Simulation summary

Task: estimate the r2SCAN+rVV10 result for initially unpassivated In0.5Ga0.5As(110) with chlorine adsorbed to an areal density of 1.4 atoms/nm² (simulation cell with a 1.46 nm² cross-section parallel to the surface) (remark: a rebuilt layer, which a real surface needn't reach; from a provisional projection; the alloy is an ordered stand-in).
Answer: mean Cl-Ga ICOHP (added Cl bonded to 1 Ga and 1 In) -4.19 eV, mean Cl-Ga bond order ICOBI (added Cl bonded to 1 Ga and 1 In) 0.57, mean Cl-In ICOHP (added Cl bonded to 1 Ga and 1 In) -2.23 eV and mean Cl-In bond order ICOBI (added Cl bonded to 1 Ga and 1 In) 0.34